Simulation summary

At the r²SCAN+rVV10 with PBEsol's Born charges and ε∞ level, anatase TiO2:Al (2 Al replacing Ti, 1 O vacancy, 16-formula-unit cell) (lowest-energy config. found, stress = 0, SG P2/m, ideal anatase axes, a ≤ b, single domain, const. strain, T = 0 K) (remark: this method missed its lab check; its symmetry isn't settled) shows a permittivity between fields of ±1 MV/cm (along b) of 50.5, a polarization induced by 1 MV/cm (along b) of 4.38 μC/cm² and an energy density stored at 1 MV/cm (along b) of 2.19 J/cm³. At the r²SCAN+rVV10 with PBEsol's Born charges and ε∞ level, the 16-formula-unit anatase TiO2 cell containing 1 substitutional Ga_Ti and 1 interstitial H_i (minimum-energy configuration among those examined, no residual stress, sp. gr. P1, anatase parent-cell axes (a ≤ b), monodomain at constant strain and 0 K) (remark: this method missed its lab check) shows a permittivity between fields of ±1 MV/cm (along b) of 53.9, a polarization induced by 1 MV/cm (along b, in the stiffer sense) of 4.66 μC/cm², an energy density stored at 1 MV/cm (along b, in the stiffer sense) of 2.32 J/cm³, a polarization induced by 1 MV/cm (along b, in the softer sense) of 4.71 μC/cm² and an energy density stored at 1 MV/cm (along b, in the softer sense) of 2.35 J/cm³. At the r²SCAN+rVV10 with PBEsol's Born charges and ε∞ level, rutile TiO2 with 2 Al_Ti and 1 V_O per 16-f.u. cell (lowest arrangement found, (101) film strained 50% of the way to the lattice of IrO2, space group Cm, the ideal rutile cell's axes, single domain at 0 K and fixed strain) (remark: this method missed its lab check; the rutile cell can't hold a distortion that may lower it; functionals give different space groups; for one orientation of the dopants; the cell is polar, so this may be a frozen ferroelectric's response; undoped rutile TiO2 comes out much too soft) shows a permittivity between fields of ±1 MV/cm (normal to the film) of 183, a polarization induced by 1 MV/cm (normal to the film, in the stiffer sense) of 15.79 μC/cm² and an energy density stored at 1 MV/cm (normal to the film, in the stiffer sense) of 5.81 J/cm³. At the DFT (PBEsol) level, TiO2 in the rutile structure with Te occupying 2 of the Ti sites in 8 formula units (one quasirandom supercell at zero stress, space group Cm, ideal rutile setting a ≤ b, single-domain response at constant strain and 0 K) (remark: the same calculation in r2SCAN+rVV10 missed its lab check; seems to include a switch that may be irreversible; the cell is polar, so this may be a frozen ferroelectric's response; undoped rutile TiO2 comes out much too soft) shows a permittivity between fields of ±1 MV/cm (along b) of 254, a polarization induced by 1 MV/cm (along b, in the stiffer sense) of 17.32 μC/cm², an energy density stored at 1 MV/cm (along b, in the stiffer sense) of 7.95 J/cm³, a polarization induced by 1 MV/cm (along b, in the softer sense) of 27.47 μC/cm² and an energy density stored at 1 MV/cm (along b, in the softer sense) of 8.83 J/cm³. According to r²SCAN+rVV10 with PBEsol's Born charges and ε∞, the anatase phase of TiO2 ((001) film strained 50% of the way to the lattice of SrRuO3, space group I41/amd, the ideal anatase cell's axes a ≤ b, single domain at 0 K and fixed strain) (remark: this method missed its lab check) has a permittivity between fields of ±1 MV/cm (normal to the film) of 26.8, a polarization induced by 1 MV/cm (normal to the film) of 2.29 μC/cm² and an energy density stored at 1 MV/cm (normal to the film) of 1.15 J/cm³. At the DFT-LDA level, perovskite-structured LaAlO3 ((001) thin film, 0% in-plane biaxial strain, P-1, pseudocubic setting with a ≤ b, single domain, clamped cell, 0 K) (remark: not checked against measurements; its symmetry isn't settled) shows a permittivity between fields of ±1 MV/cm (normal to the film) of 25.6, a polarization induced by 1 MV/cm (normal to the film) of 2.18 μC/cm² and an energy density stored at 1 MV/cm (normal to the film) of 1.09 J/cm³. At the DFT-LDA level, a rutile-based superlattice of TiO2 and SnO2 layered parallel to the (110) plane (3 and 1 cation planes in turn, stress-free, space group P1, the ideal rutile cell's axes a ≤ b, single domain at 0 K and fixed strain) (remark: the same calculation in r2SCAN+rVV10 missed its lab check; the rutile cell can't hold a distortion that may lower it; the cell is polar, so this may be a frozen ferroelectric's response; undoped rutile TiO2 comes out much too soft) shows a permittivity between fields of ±1 MV/cm (normal to the layers) of 45.0, a polarization induced by 1 MV/cm (normal to the layers, in the stiffer sense) of 3.89 μC/cm², an energy density stored at 1 MV/cm (normal to the layers, in the stiffer sense) of 1.94 J/cm³, a polarization induced by 1 MV/cm (normal to the layers, in the softer sense) of 3.90 μC/cm² and an energy density stored at 1 MV/cm (normal to the layers, in the softer sense) of 1.94 J/cm³. According to DFT (PBEsol), (K, Ta) co-doped Ruddlesden-Popper Sr2TiO4 (1 K on Sr sites and 1 Ta on Ti sites per 4 formula units) (lowest arrangement found, stress-free, space group Pmm2, the ideal Ruddlesden-Popper cell's axes a ≤ b, single domain at 0 K and fixed strain) (remark: the same calculation in r2SCAN+rVV10 missed its lab check; the cell is polar, so this may be a frozen ferroelectric's response) has a permittivity between fields of ±1 MV/cm (along b) of 96.6, a polarization induced by 1 MV/cm (along b) of 8.46 μC/cm² and an energy density stored at 1 MV/cm (along b) of 3.68 J/cm³. According to DFT (PBEsol), Ti-site-substituted CaTiO3 in the perovskite structure (4 Hf per 8 f.u.) (1 SQS cell, unstressed, sp. gr. P1, apc ≤ bpc ≤ cpc, monodomain, 0 K, const. strain) (remark: the same calculation in r2SCAN+rVV10 missed its lab check; the cell is polar, so this may be a frozen ferroelectric's response; r2SCAN+rVV10 overestimates undoped CaTiO3's permittivity) has a permittivity between fields of ±1 MV/cm (along a) of 56.6, a polarization induced by 1 MV/cm (along a, in the stiffer sense) of 4.83 μC/cm², an energy density stored at 1 MV/cm (along a, in the stiffer sense) of 2.38 J/cm³, a polarization induced by 1 MV/cm (along a, in the softer sense) of 5.02 μC/cm² and an energy density stored at 1 MV/cm (along a, in the softer sense) of 2.49 J/cm³. At the r²SCAN+rVV10 with PBEsol's Born charges and ε∞ level, Y-substituted perovskite SrTiO3 (1 Y_Ti + 1 H_i per 8 f.u.) (most favorable arrangement found, cell and ions relaxed, space group P1, pseudo-cubic axes with a ≤ b ≤ c, monodomain fixed-strain response at 0 K) (remark: this method missed its lab check; the field probably drives it into or near another form; the cell is polar, so this may be a frozen ferroelectric's response; omits the quantum motion that keeps real SrTiO3 non-polar) shows a permittivity between fields of ±1 MV/cm (along b) of 127, a polarization induced by 1 MV/cm (along b, in the stiffer sense) of 5.64 μC/cm², an energy density stored at 1 MV/cm (along b, in the stiffer sense) of 2.55 J/cm³, a polarization induced by 1 MV/cm (along b, in the softer sense) of 16.70 μC/cm² and an energy density stored at 1 MV/cm (along b, in the softer sense) of 8.47 J/cm³. At the r²SCAN+rVV10 with PBEsol's Born charges and ε∞ level, a rutile cell of 16 TiO2 formula units in which 1 N and 1 F occupy O sites (lowest arrangement found, stress-free, space group Fmm2, the ideal rutile cell's axes a ≤ b, single domain at 0 K and fixed strain) (remark: this method missed its lab check; functionals disagree on how polar it is; the cell is polar, so this may be a frozen ferroelectric's response; undoped rutile TiO2 comes out much too soft) shows a permittivity between fields of ±1 MV/cm (along c) of 238, a polarization induced by 1 MV/cm (along c) of 21.00 μC/cm² and an energy density stored at 1 MV/cm (along c) of 8.48 J/cm³. At the DFT (PBEsol) level, a SrTiO3/LaAlO3 superlattice (perovskite structure, (001) orientation) (2 and 2 cation planes in turn, stress-free, space group P4bm, pseudocubic axes a ≤ b, single domain at 0 K and fixed strain) (remark: the same calculation in r2SCAN+rVV10 missed its lab check; its symmetry isn't settled; omits the quantum motion that keeps real SrTiO3 non-polar) shows a permittivity between fields of ±1 MV/cm (normal to the layers) of 32.5, a polarization induced by 1 MV/cm (normal to the layers, in the stiffer sense) of 2.76 μC/cm², an energy density stored at 1 MV/cm (normal to the layers, in the stiffer sense) of 1.37 J/cm³, a polarization induced by 1 MV/cm (normal to the layers, in the softer sense) of 2.82 μC/cm² and an energy density stored at 1 MV/cm (normal to the layers, in the softer sense) of 1.41 J/cm³.